Simulation summary

Within GGA-PBEsol, rutile NiF<sub>2</sub> (biaxial ε<sub>∥</sub> = +1%, (001) plane) (remark: doubtful) is found to have an energy relative to the unstrained structure of 0.475 meV/atom and a half-trace of the in-plane stress tensor (compression negative) of 1.221 GPa.
Fe<sub>3</sub>CoPd<sub>4</sub>Ni<sub>4</sub> in Pmm2 (biaxial ε<sub>∥</sub> = +1.6%, (001) plane) was studied in EAM (force field), where its energy relative to the unstrained structure equals 2.299 meV/atom and its half-trace of the in-plane stress tensor (compression negative) equals 1.706 GPa.
beta-Ga2O3 in C2/m (+2% biaxial strain in the (100) plane) was studied in PET-OMAD-S (machine-learned potential), where its energy relative to the unstrained structure equals 5.810 meV/atom and its half-trace of the in-plane stress tensor (compression negative) equals 4.375 GPa.
Within GGA-PBE, ordered Sn<sub>0.5</sub>Si<sub>0.5</sub>O<sub>2</sub> in P2 (biaxial ε<sub>∥</sub> = +0.8%, (100) plane) is found to have an energy relative to the unstrained structure of 0.154 meV/atom and a half-trace of the in-plane stress tensor (compression negative) of 0.454 GPa.